First-principles data

## polar orthorhombic (Pca21) HfO2 with La on 3.12% of the cation sites and Nb on 3.12% of the cation sites, stress-free, one quasi-random Hf30LaNbO64 cell, single domain, axis 1 the long one and 3 along the polarization as counted from fluorite
LDA results
remark: not checked against measurements
elastic tensor component C44: 93 GPa
elastic tensor component C55: 97 GPa
elastic tensor component C66: 138 GPa

## InP(100)-(2×2), ending in P dimers with one H each, etch step *In + *PH + HF(g) + HF(g) → *In-F + *PH-H + HF(g) (HF splitting its H-F bond over In and PH, with a second HF as the proton's relay), cell area 1.39 nm²
ωB97M-V//r²SCAN+rVV10 results
remark: not checked against measurements
total co-adsorption energy of the two molecules in the initial state, negative for binding: -0.91 eV
reaction energy from the separated reactants to the separated products: -0.58 eV
reaction energy from the separated reactants to the adsorbed products, before desorption: -1.06 eV
desorption energy of the gaseous reaction product: 0.48 eV

## m-phase Hf0.5Zr0.5O2 (P21/c) containing gadolinium at 12.5% and niobium at 12.5% of all cations, stress-free, Hf12Zr12Gd4Nb4O64 SQS supercell, one configuration
HSE06 on r²SCAN+rVV10 geometries results
remark: not checked against measurements; 4f levels left out
theoretical electronic band gap (counting any defect levels): 4.4 eV

## gas-phase dissociative ionization e⁻ + AlMeI2 → AlMeI⁺ + I + 2 e⁻
CCSD(T)//ωB97X-D3(BJ) results
remark: not checked against measurements
thermodynamic threshold (T = 0 K): 10.21 eV

## gaseous Pt(CO)3, name: tricarbonylplatinum
binary-encounter-Bethe (BEB) theory on Hartree-Fock orbitals with an ωB97M-V threshold results
remark: not checked against measurements; Hartree-Fock's electronic state may differ from DFT's
⟨σ_ion v⟩ for Maxwellian electrons at kT_e = 2 eV: 3.5e-16 m³/s
⟨σ_ion v⟩ for Maxwellian electrons at kT_e = 3 eV: 2.6e-15 m³/s
⟨σ_ion v⟩ for Maxwellian electrons at kT_e = 5 eV: 1.6e-14 m³/s
⟨σ_ion v⟩ for Maxwellian electrons at kT_e = 10 eV: 8.2e-14 m³/s

## an isolated pair of neutral Y and Lu atoms, lowest electronic state found, head-on collision, by centre-of-mass energy
scalar-relativistic CCSD(T) results
remark: not checked against measurements; less sure, as one determinant describes the pair poorly
classical turning point at 3000 eV: 0.511 angstrom

## tmm adsorbed on Ru(0001) precovered with 9.8 O per nm², 1.02 nm² cell, tmm: trimethylenemethane
r²SCAN+rVV10//rev-vdW-DF2 results
remark: the same calculation in rev-vdW-DF2 missed its lab check on clean surfaces
ΔE_f [CH4(g)/H2(g) reference]: 2.61 eV
change in adsorption energy relative to the clean surface (positive = weaker binding): 0.31 eV

## an adlayer of atomic C on Hf/N-terminated HfN(100), 1.03 nm² cell
rev-vdW-DF2 results
remark: not checked against measurements; the surface itself rearranges; the program warned about an electronic state
average formation energy per adsorbate with respect to CH4 and H2 gases, 7.8 adsorbates/nm²: 2.90 eV
average formation energy per adsorbate with respect to CH4 and H2 gases, 9.7 adsorbates/nm²: 3.10 eV

## aq. reaction producing GeH2(OH)2 + SnH4 from H2O + GeH2(OH)(SnH3), 1 M undissociated species in pure water, implicit solvent only
PBE0-D3(BJ)/SMD//B3LYP-D4 results
remark: checked against only a few measurements
Δ_rG(25 °C): 3.4 kJ/mol

## siloxane-bridged (0001) surface of α-quartz SiO2, initially bare, after substitution of 2 Cl for each of 7.0 O atoms per nm², cell area 1.44 nm²
r²SCAN+rVV10 results
remark: a rebuilt layer, which a real surface needn't reach; from a provisional projection
average Si-O back-bond ICOHP before surface modification (bonds that stay intact, surface Si that receives 1 added Cl): -9.04 eV
avg. ICOHP (Si–O back bonds, intact), after modification, surface Si bound to 1 added Cl: -8.73 eV

## ZnGaInO4 (No. 10), Si replacing Ga complexed with a Zn-on-Ga antisite, Ga and Zn ordered in rows, charge +1, spin 1/2, about C1 symmetry, nucleus: Ga with 5 O at 1.85 to 2.14 Å, 1.94 Å from the atom with the most spin
PBEsol on HSE06 geometries results
remark: the isotropic part lacks core polarization
A_iso(⁶⁹Ga): -48.8 MHz
dipolar hyperfine coupling T(⁶⁹Ga) (A∥ = A_iso + 2T): -0.35 MHz

## aqueous cleavage of the Si-Si bond of SiH2(OH)-SiH2CH3 (a cluster model of carbon-doped silicon) by HF2⁻, 3 additional explicit water molecules, 1 M etchant, associative mechanism
r²SCAN-D4/SMD//B3LYP-D4 results
remark: this method missed its lab check
Gibbs energy change ΔG for forming the prereaction complex from the separated reactants at 25 °C: 14.7 kJ/mol
first transition-state free energy referenced to the reactants at infinite separation (silicon–fluorine bond formation, 25 °C): 53.6 kJ/mol
Gibbs free energy of the intermediate (adduct) relative to the separated reactants at 25 °C: 34.7 kJ/mol
ΔG(25 °C) for separated reactants → TS2 (2 H transfers accompanying Si–Si cleavage): 84.1 kJ/mol
Gibbs free energy of the product complex relative to the separated reactants at 25 °C: -104.2 kJ/mol

## aqueous-phase reaction of F⁻ with SiH3–OSiH3 (HSQ cluster model) that breaks the Si–O bond, 3 additional explicit water molecules, 1 M etchant, associative mechanism
ωB97M-V/SMD//B3LYP-D4 results
remark: this method missed its lab check; the change with temperature is unreliable; rough, as its top isn't a saddle
ΔG‡ at 80 °C (maximum rise in G from the reactants or any prior minimum): 78.6 kJ/mol
log10 of the Eyring rate constant per bond (s⁻¹) at 80 °C and 1 M etchant: 1.2

## ordered In0.75Al0.25As (No. 215), Zr replacing Al, chemically ordered alloy, elemental reservoirs (Δμ_i = 0 for all species)
HSE06 results
remark: a hybrid suits this metal reservoir poorly; not checked against measurements
ΔH_f (E_F = E_VBM + E_g/2): 0.11 eV
favoured charge state with the Fermi energy at the middle of the band gap: 1 e
energy of formation for net charge +1 with the electron chemical potential at the VBM: -0.41 eV

## gas-phase dissociation BCl(NEtMe) → BCl + NEtMe
ωB97M-V//ωB97X-D3(BJ) results
remark: not checked against measurements
D_0: 3.52 eV

## cation–anion codoped Pca2₁ ZrO2 (Ga on 3.12% of cation sites, F on 1.56% of anion sites), stress-free, Zr31GaO63F SQS supercell, one configuration
r²SCAN+rVV10 results
volumetric mass density: 6.014 g/cm^3
effective polar optical phonon frequency: 303 cm^-1

## ZrBr (No. 166), r2SCAN-relaxed structure
LAK results
remark: without dispersion, so weakly bound layers or chains may lie too far apart; its Fermi surface is small, so slight doping could change this greatly; it has a gap, or nearly one, in some functional, so may be no metal
ballistic conductance per unit area across the (0001) plane: 0.00231 ×10¹⁵ S/m²
ballistic conductance per unit area across the (10-10) plane: 0.0236 ×10¹⁵ S/m²
ballistic conductance per unit area across the (11-20) plane: 0.0233 ×10¹⁵ S/m²
ballistic conductance per unit area across the (10-11) plane: 0.0234 ×10¹⁵ S/m²

## adsorbed CHCO on Mo(321)
r²SCAN+rVV10//rev-vdW-DF2 results
remark: the same calculation in rev-vdW-DF2 missed its lab check
formation energy referenced to gas-phase CH4, H2O and H2: 1.14 eV

## beta-Ga2O3 (No. 12), Ga-site vacancy, charge -1, spin 1, on the Ga site with 4 O at a mean 1.84 Å, about C2h symmetry, nucleus: O with 2 Ga at 1.97 to 1.98 Å, with the most spin, mean of 2 alike
HSE06 results
net p-electron spin within the atom's projector augmented-wave sphere: 0.733 electrons

## loss of one H atom from adsorbed HCO to the W(110) surface, leaving CO* and H*
RPBE//rev-vdW-DF2 results
remark: not checked against measurements
reaction energy at infinite separation of the adsorbed species: -0.18 eV

## Al (No. 225), fully relaxed (001)[100] shear deformation
r2SCAN results
remark: past the first instability in r2SCAN
energy increase ΔE relative to the unsheared crystal at 17.5% shear strain: 61.3 meV atom⁻¹
energy increase ΔE relative to the unsheared crystal at 19.2% shear strain: 70.5 meV atom⁻¹
energy increase ΔE relative to the unsheared crystal at 21% shear strain: 79.3 meV atom⁻¹

## otherwise clean Si(001)-2×1, reaction GeH2* → Ge* + H2(g) (elimination from an adsorbed fragment; the group's H leaves with one of its own H atoms) bridging the two atoms of one dimer (Si and Si), 2.36 nm² cell
rev-vdW-DF2//r²SCAN+rVV10 results
remark: not checked against measurements
reaction energy including product desorption: 0.62 eV

## amorphous In-Ga oxide (In:Ga = 2:1), Ga atom (neighbours O at 1.95, 1.96, 1.97, 2.01 and 2.05 Å; H at 1.81 Å; nearest metal In at 3.12 Å; 1.81 Å from the defect) at interstitial H (charge -1; as H on metal; nearest metals Ga at 1.8 Å, In at 1.8 Å, In at 2.9 Å, Ga at 3.0 Å and Ga at 3.3 Å)
HSE06 ΔSCF on r²SCAN geometries results
remark: not checked against measurements; a learned potential made the glass; usually not the lowest form at this charge; without the cell's charged background, about 0.2 eV higher per unit of positive charge
ΔE_B(Ga 2p) with respect to the pristine-film Ga average: -0.60 eV

## reactant complex of the gas-phase protolysis Rh(cod)Cp + HCOOH → Rh(HCOO)(cod) + CpH, singlet; cod: 1,5-cyclooctadiene
r²SCAN-D4//ωB97X-D3(BJ) results
remark: not checked against measurements
enthalpy at 298 K with respect to the infinitely separated reactants: -34.2 kJ/mol

## monoclinic HfO2 (P21/c), N on O's site next to a vacancy of O, charge 0, spin 1/2, on the O site with 4 Hf at a mean 2.20 Å and the O site with 3 Hf at a mean 2.08 Å, about C1 symmetry, nucleus: N with 4 Hf at 2.08 to 2.20 Å, part of the defect, 4.38 Å from the atom with the most spin
PBEsol on HSE06 geometries results
remark: the sign means little, as η is near 1
C_Q(¹⁴N): 0.69 MHz

## Al(C2H5)Cl2* on Al/Sc-terminated Al3Sc(111)
RPBE//rev-vdW-DF2 results
remark: the same calculation in rev-vdW-DF2 missed its lab check on binding energies
adsorption free energy in the harmonic approximation at 200 °C and 10 Pa: 0.59 eV
adsorption free energy in the harmonic approximation at 300 °C and 10 Pa: 0.86 eV
adsorption free energy in the harmonic approximation at 400 °C and 10 Pa: 1.12 eV

## HfSiO4 (I41/amd), N on O's site, charge +3, spin 1, about C1 symmetry
PBEsol on HSE06 geometries results
remark: such values missed their lab check; this charge is never the stable one; a lower, rearranged state exists; not corrected for spin contamination
spin-spin contribution to the zero-field splitting D: 36897 MHz
absolute value of the rhombic ZFS parameter E (spin-spin part): 418 MHz

## the reaction (Cp)* → cyclo[CCHCHCHCH]* + H* on Al-terminated RuAl(100)
rev-vdW-DF2 results
remark: not checked against measurements
reaction energy at infinite separation of the adsorbed species: 0.40 eV

## gallium-doped SiGe (F-43m) with a dopant concentration of 8.7×10²⁰ atoms/cm³ (3.7% of the silicon replaced), ordered alloy, periodically repeated neutral dopants, lattice constants fixed at the undoped r2SCAN values, no SOC
LAK on r²SCAN geometries results
remark: not checked against measurements
height of the L valley above the bottom of the conduction band in the pure host: 0.451 eV
shift of the L-point conduction band valley relative to E_C after doping: 0.000 eV

## WCl5⁻ formation through loss of neutral CF3 in DEA to gaseous W(CF3)Cl5
B2GP-PLYP-D3(BJ)//ωB97X-D3(BJ) results
remark: not checked against measurements
thermodynamic threshold (T = 0 K): -2.24 eV

## amorphous In-Ga-Zn oxide (In:Ga:Zn = 1:1:2), Zn atom (bonded to 3 O and 1 H; to 4 O without the defect; 1.94 Å from the defect) at an O vacancy holding one H (charge -1; as H on metal; the missing O was bonded to 2 In and 2 Zn; nearest metals Zn at 1.6 Å, In at 1.9 Å, Zn at 2.3 Å, In at 2.8 Å and Zn at 3.5 Å)
r2SCAN results
remark: such values missed their lab check; a learned potential made the glass; metals trap two of the electrons, and in HSE06 such forms are almost never as stable as charge +1
QCC C_Q for Zn-67: 33.0 MHz
quadrupole asymmetry parameter η: 0.26

## adsorbed layer of OH on Si-terminated Mo3Si(110), A = 1.35 nm²
optB88-vdW//rev-vdW-DF2 results
remark: not checked against measurements; lies above a mixture of thinner and denser layers in rev-vdW-DF2
average formation energy per adsorbate with respect to H2O and H2 gases, 3.0 adsorbates/nm²: -0.91 eV
average formation energy per adsorbate with respect to H2O and H2 gases, 5.9 adsorbates/nm²: -0.90 eV